r2SCAN meta-GGA gives CuS2O7 (space group P-1) (at a temperature of 300 K) a median heat-carrier speed in the most thermally conductive direction of 2.2 km/s and a median lifetime of phonons carrying heat along the best-conducting direction of 4.5 ps.
r2SCAN+rVV10 and r2SCAN gives LaBi5O9 (space group Cm) an average electronic contribution to the dielectric constant of 5.90.
r2SCAN + spin-orbit coupling predicts that GaAs (remark: The undoped crystal's own electrons and holes change the coefficient by 10 μV/K or more up to 10¹⁸ per cm³ at 900 K, and the second set's often at heavier doping and lower temperature too. Those values hang on the gap, and on giving electrons and holes the same relaxation time. r2SCAN usually makes a gap too narrow. HSE06 gives these bands a gap of 1.26 eV) has an undoped thermopower S at 600 K with relaxation time inversely proportional to the DOS of -696 uV/K and an undoped thermopower S at 900 K with relaxation time inversely proportional to the DOS of -457 uV/K.
r2SCAN + spin-orbit coupling predicts that BiSbTe3 (space group P2_1/m) (remark: The undoped crystal's own electrons and holes change the coefficient by 10 μV/K or more up to 10¹⁸ per cm³ at 300 K, up to 10²⁰ at 600 K and up to 10²⁰ at 900 K, and the second set's often at heavier doping and lower temperature too. Those values, of which some even have their sign reversed, hang on the gap, and on giving electrons and holes the same relaxation time. r2SCAN usually makes a gap too narrow. HSE06 gives these bands a gap of 0.33 eV) has a σ3/τ (undoped, 300 K) of 0.034 ×10¹⁸ per Ω m s, a σ3/τ (undoped, 600 K) of 0.84 ×10¹⁸ per Ω m s and a σ3/τ (undoped, 900 K) of 2.6 ×10¹⁸ per Ω m s.
r2SCAN + spin-orbit coupling predicts that p-type carriers in Sr3CrN3 (space group P6_3/m) (remark: The undoped crystal's own electrons and holes change the coefficient by 10 μV/K or more up to 10²⁰ per cm³ at 300 K, up to 10²¹ at 600 K and up to 10²¹ at 900 K, and the second set's often at heavier doping and lower temperature too. Those values, of which some even have their sign reversed, hang on the overlap, and on giving electrons and holes the same relaxation time. r2SCAN can close a real gap. HSE06 gives these bands no gap) has a 600 K Seebeck coefficient when doped to 1e+18 carriers per cubic centimeter of -7 uV/K, a 600 K Seebeck coefficient when doped to 1e+19 carriers per cubic centimeter of -7 uV/K, a 600 K Seebeck coefficient when doped to 1e+20 carriers per cubic centimeter of -7 uV/K and a 600 K Seebeck coefficient when doped to 1e+21 carriers per cubic centimeter of -9 uV/K.
HSE06 + spin-orbit coupling predicts that n-type carriers in BaY2MgO5 (space group Immm) has a 300 K Seebeck coefficient when doped to 1e+18 carriers per cubic centimeter of -457 uV/K, a 300 K Seebeck coefficient when doped to 1e+19 carriers per cubic centimeter of -263 uV/K, a 300 K Seebeck coefficient when doped to 1e+20 carriers per cubic centimeter of -99 uV/K and a 300 K Seebeck coefficient when doped to 1e+21 carriers per cubic centimeter of -28 uV/K.
r2SCAN+rVV10 predicts that InGeSe3 (space group P-31m) has a F_vib(50 K) of 27 meV/atom, a F_vib(100 K) of 21 meV/atom, a F_vib(200 K) of -2 meV/atom, a F_vib(298 K) of -36 meV/atom, a F_vib(600 K) of -183 meV/atom and a F_vib(1000 K) of -439 meV/atom.
r2SCAN+U predicts that La2CoCrO6 (space group P2_1/c) has an rms vibrational amplitude of La in the a direction at 298 K of 0.066 Å, an rms displacement of La along the b axis at 298 K of 0.069 Å, an rms displacement of La along c at 298 K of 0.066 Å, an rms vibrational amplitude of Co in the a direction at 298 K of 0.051 Å, an rms displacement of Co along the b axis at 298 K of 0.051 Å and an rms displacement of Co along c at 298 K of 0.051 Å.
r2SCAN meta-GGA predicts that CuMg(SeO3)2 (space group C2/m) has a mean Cu on-site force constant of 229 N/m, a mean Mg on-site force constant of 139 N/m, a mean Se on-site force constant of 563 N/m and a mean O on-site force constant of 245 N/m.
r2SCAN meta-GGA gives NiPt3Si4 (space group P2_1/m) a square root of the mean-square Fermi velocity of 0.66 ×10⁶ m/s, a logarithmic average phonon frequency ω_log of 15 meV, a λ-weighted rms phonon frequency √⟨ω²⟩ of 22 meV, a λ⟨ω²⟩ of 170 meV², a median phonon energy weighted by α²F(ω)/ω of 13 meV and a ħω_max of 55 meV.
r2SCAN meta-GGA gives In2SnO5 (space group Cmcm) (at 300 K) a cubic-to-harmonic force ratio in percent at classical thermal displacements of 15, a percentage of the inverse lifetime of heat-carrying phonons due to four-phonon collisions of 10 and a percentage contribution of tunneling to thermal conductivity of 5.
r2SCAN meta-GGA gives ordered Sc0.5Al0.5N (space group Pmc2_1) an average linear thermal expansion coefficient at 300 K of 3.7 ×10⁻⁶ K⁻¹, a mean CLTE, 300 K to 1000 K of 5.4 ×10⁻⁶ K⁻¹, a fully quasi-harmonic thermal expansion coefficient at 300 K of 3.8 ×10⁻⁶ K⁻¹, a mode-averaged Grüneisen parameter ⟨γ⟩ at T = 300 K of 0.68, a thermal pressure coefficient γV at 300 K of 1.6 MPa/K and a zero-point volume expansion of 0.72 % of volume.
r2SCAN meta-GGA predicts that Sr2Pd4ZnSi3 (space group P-4m2) has a phonon energy ħω below which 50% of the resistivity ρ(77 K) arises of 7.4 meV.
r2SCAN+rVV10 predicts that Ga2TeSe4 (space group I4/m) (at a temperature of 600 K) has a cubic-to-harmonic force ratio in percent at classical thermal displacements of 24, a percentage of the inverse lifetime of heat-carrying phonons due to four-phonon collisions of 14 and a percentage contribution of tunneling to thermal conductivity of 5.
r2SCAN meta-GGA gives CuBe2GaSe4 (space group I-42m) a Frohlich mass (hole) of 0.69 m_e and an electron effective mass in the Fröhlich model of 0.46 m_e.
r2SCAN meta-GGA predicts that Er6Cu16Al7 (space group Fm-3m) has a temperature coefficient of resistivity at 300 K of 0.36 % per K, a 77 K resistivity of 9.8 uOhm cm, a 300 K resistivity of a 8 nm line along the most conductive of the three axes of 94 uOhm cm, an electronic mean free path λ at T = 300 K weighted by contribution to the current of 5.6 nm, a Drude scattering time τ at 300 K of 15 fs and a Wiedemann–Franz electronic thermal conductivity at 300 K of 13 W/(m K).
r2SCAN meta-GGA gives Tb3CuSiS7 (space group P6_3) a band center of the strongest IR absorption of 259 cm⁻¹, an IIR of the strongest band of 1302 km/mol, a total infrared absorption intensity of 4997 km/mol and a largest ωLO among the polar modes of 574 cm⁻¹.
HSE06 + spin-orbit coupling gives p-type carriers in CsSb2S4 (space group P-1) a 600 K Seebeck coefficient when doped to 1e+18 carriers per cubic centimeter of 646 uV/K, a 600 K Seebeck coefficient when doped to 1e+19 carriers per cubic centimeter of 449 uV/K, a 600 K Seebeck coefficient when doped to 1e+20 carriers per cubic centimeter of 257 uV/K and a 600 K Seebeck coefficient when doped to 1e+21 carriers per cubic centimeter of 87 uV/K.
r2SCAN meta-GGA predicts that Cs4KLiGa2F12 (space group R-3m) has a mean Cs on-site force constant of 34 N/m, a mean K on-site force constant of 65 N/m, a mean Li on-site force constant of 61 N/m, a mean Ga on-site force constant of 377 N/m and a mean F on-site force constant of 102 N/m.
r2SCAN + spin-orbit coupling predicts that p-type carriers in ordered In1.75Ga0.25O3 (space group C2/c) (remark: The holes are so heavy that they may hop rather than move in bands, which the calculation assumes) has a 600 K Seebeck coefficient when doped to 1e+18 carriers per cubic centimeter of 846 uV/K, a 600 K Seebeck coefficient when doped to 1e+19 carriers per cubic centimeter of 648 uV/K, a 600 K Seebeck coefficient when doped to 1e+20 carriers per cubic centimeter of 450 uV/K and a 600 K Seebeck coefficient when doped to 1e+21 carriers per cubic centimeter of 253 uV/K.
r2SCAN+rVV10 gives Ag3TaSe3S (space group R3m) an rms displacement of S along c at 298 K of 0.125 Å and an rms thermal displacement of S atoms normal to the c axis at 298 K of 0.161 Å.
r2SCAN meta-GGA predicts that full-Heusler Fe2NbAl (space group Fm-3m) has a band center of the strongest IR absorption of 245 cm⁻¹, an IIR of the strongest band of 4076 km/mol, a total infrared absorption intensity of 5309 km/mol and a largest ωLO among the polar modes of 383 cm⁻¹.
HSE06 + spin-orbit coupling predicts that electrons in Pb6S5 (space group C2/m) has a 600 K Seebeck coefficient when doped to 1e+18 carriers per cubic centimeter of -15 uV/K, a 600 K Seebeck coefficient when doped to 1e+19 carriers per cubic centimeter of -17 uV/K, a 600 K Seebeck coefficient when doped to 1e+20 carriers per cubic centimeter of -35 uV/K and a 600 K Seebeck coefficient when doped to 1e+21 carriers per cubic centimeter of -63 uV/K.
r2SCAN meta-GGA gives Ba2Ta2O7 (space group Cmcm) a F_vib(50 K) of 59 meV/atom, a F_vib(100 K) of 57 meV/atom, a F_vib(200 K) of 44 meV/atom, a F_vib(298 K) of 24 meV/atom, a F_vib(600 K) of -75 meV/atom and a F_vib(1000 K) of -263 meV/atom.